Computed values

the gas-phase dissociative ionization e⁻ + CoI(CO)2 → Co(CO)2 + I⁺ + 2 e⁻
functional: ωB97M-V//ωB97X-D3(BJ)
remark: not checked against measurements; the double hybrid and the other functionals disagree; includes a large, rough spin-orbit shift
thermochemical threshold energy at 0 K: 13.07 eV

gas-phase dissociative electron attachment e⁻ + GaH(NMe2) → GaH + NMe2⁻
functional: ωB97M-V//ωB97X-D3(BJ)
remark: not checked against measurements
thermochemical threshold energy at 0 K: 1.07 eV

gas-phase dissociative ionization e⁻ + GaMe2(CF3) → GaMe2⁺ + CF3 + 2 e⁻
functional: B2GP-PLYP-D3(BJ)//ωB97X-D3(BJ)
remark: not checked against measurements
thermochemical threshold energy at 0 K: 9.13 eV

the gas-phase dissociative electron attachment e⁻ + ZnPh2 → ZnPh⁻ + Ph
functional: ωB97M-V//ωB97X-D3(BJ)
remark: not checked against measurements
thermochemical threshold energy at 0 K: 2.40 eV

dissociative attachment process e + AcOH → H⁻ + CH2C(O)OH in the gas phase, parent molecule: acetic acid
functional: PBE0-D3(BJ)//ωB97X-D3(BJ)
remark: not checked against measurements
thermochemical threshold energy at 0 K: 3.46 eV

gas-phase DEA reaction ZrClBr3 + e⁻ → ZrClBr2⁻ + Br
functional: PBE0-D3(BJ)//ωB97X-D3(BJ)
remark: not checked against measurements; a ground state's spin is unsure
thermochemical threshold energy at 0 K: 2.72 eV

gas-phase dissociative electron attachment e⁻ + GeCl3(OSiMe3) → GeCl2(OSiMe3)⁻ + Cl
functional: r2SCAN-D4//ωB97X-D3(BJ)
remark: not checked against measurements
thermochemical threshold energy at 0 K: 0.35 eV

the gas-phase dissociative ionization e⁻ + MgCl(OiPr) → MgCl + OiPr⁺ (rearranged) + 2 e⁻
functional: r2SCAN-D4//ωB97X-D3(BJ)
remark: not checked against measurements
thermochemical threshold energy at 0 K: 9.53 eV